DFT results

Within r2SCAN + Boltzmann transport, face-centred cubic iridium with a clean, flat (221) surface (primitive 2D unit cell of the surface) (remark: this method missed its lab check) is found to have a fraction of drift momentum lost in surface scattering, 1 - p (0 if specular) of 0.735, a one surface's contribution to (ρ − ρ$_0$)d in a thick film, averaged over all current directions of 4.73 μΩ cm nm, an excess resistivity × film thickness per surface, thick-film limit, for current flow along [1-10] of 3.53 μΩ cm nm, an excess resistivity × film thickness per surface, thick-film limit, for current flow along [11-4] of 5.93 μΩ cm nm, a non-specularity 1 − p of electron scattering, unrelaxed geometry (0 if specular) of 0.712 and a resistivity size-effect coefficient per surface, Δρ × t, thick-film limit, diffuse limit (p = 0) of 6.44 μΩ cm nm. CsCl-type RuAl(110) with one surface Ru vacancy per cell (simulation cell covering 101 Å² of surface) was studied in PBEsol + Boltzmann transport (remark: the same calculation in r2SCAN missed its lab check on pure metals), where its fraction of drift momentum lost in surface scattering, 1 - p (0 if specular) equals 0.670, its one surface's contribution to (ρ − ρ$_0$)d in a thick film, averaged over all current directions equals 7.28 μΩ cm nm, its excess resistivity × film thickness per surface, thick-film limit, for current flow along [001] equals 3.43 μΩ cm nm, its excess resistivity × film thickness per surface, thick-film limit, for current flow along [1-10] equals 11.15 μΩ cm nm, its diffuse electron scattering cross section per defect equals 25.2 Å² and its rise in ρd above the clean-surface value, normalised to one defect per nm² equals 2.74 μΩ cm nm.